crystal & symmetry & case & functional & remark & substitution energy E$_{sub}$ [eV] \\
\hline
PdSi3P4 & I-42m & Ga substituting for Si (site 1 of 2), 1 in 12 & TM & - & -0.06 \\
β-Sr$_{2}$SiO$_{4}$ & - & Cd on the Si site ($\mathrm{Cd_{Si}}$), 1 out of 4 & r²SCAN+D3(BJ)-ATM & - & 11.11 \\
α-TiAu & - & Sn on the Ti site ($\mathrm{Sn_{Ti}}$), 1 out of 16 & GGA-PBEsol & - & 0.65 \\
intermetallic Co$_{4}$NiCu & P$\bar{6}$, no. 174 & Pd on the Cu site ($\mathrm{Pd_{Cu}}$), 1 out of 6 & r2SCAN meta-GGA & doubtful: it includes the strain energy of another functional's geometry & -0.11 \\
A15 Nb3Ge & Pm-3n & Pt substituting for Ge, 1 in 8 & r2SCAN meta-GGA & - & -0.62 \\
ZrTiPd$_{2}$Cu$_{2}$In$_{2}$ & P$\bar{4}$m2, no. 115 & Pb on the In site ($\mathrm{Pb_{In}}$) (14-fold site), 1 out of 8 & HSE06 hybrid DFT & doubtful: it includes the strain energy of another functional's geometry & 0.55 \\
orthorhombic La$_{2}$CuO$_{4}$ & - & Al on the Cu site ($\mathrm{Al_{Cu}}$), 1 out of 4 & HSE06 hybrid DFT & - & -6.02 \\
intermetallic TiV$_{3}$ & Fm$\bar{3}$m, no. 225 & Mg on the Ti site ($\mathrm{Mg_{Ti}}$), 1 out of 8 & AM05 & doubtful: it includes the strain energy of another functional's geometry & 1.24 \\
β-As2Te3 & R-3m & S substituting for As, 1 in 14 & SevenNet-0+D3(BJ) (machine-learned potential) & - & 0.37 \\
Zr3TiWSi3 & P-6c2 & Hf substituting for Ti, 1 in 4 & HSE06 hybrid DFT & - & 0.42 \\
inverse Heusler Mn$_{2}$CoGe & F$\bar{4}$3m, no. 216 & Mg on the Mn site ($\mathrm{Mg_{Mn}}$) (next to 4 Ge and 4 Mn), 1 out of 16 & PET-OMat-S (machine-learned potential) & - & 1.28 \\
intermetallic Pd$_{2}$Au$_{7}$CuSn$_{6}$ & Pm, no. 6 & Li on the Au site ($\mathrm{Li_{Au}}$) (site 6 of 7), 1 out of 14 & r²SCAN+SOC & doubtful: it includes the strain energy of another functional's geometry & -1.14 \\